Computed values

formula	case	method	remark	core-level O 1s binding energy (from the vacuum level of the adsorbate-free surface, calibrated to one measured line) [eV]	core-level O 1s binding-energy shift (relative to the substrate's own line) [eV]
amorphous SiO2 with a surface Si-CH3 density of 4.1 nm⁻²	O atom (in OH; bonded to H, and to C of the surface; donating an H bond to O) of reacted O3 (split into CH3O (with CH3 from the slab, with no bond to the surface) and O2 (on C and Si)), adsorbate coverage of 0.69 per nm²	PBEsol ΔSCF on r²SCAN+rVV10 geometries	its lab check passed, but had no case like this; one small patch, and a learned potential made the glass; other products may be lower	538.23	0.93